First-principles data

[r2SCAN meta-GGA] rutile RuO2, Ag substitutional on Ru, substitution level 1/8: density of states within about 0.4 eV of the Fermi energy = 0.520 states/eV per atom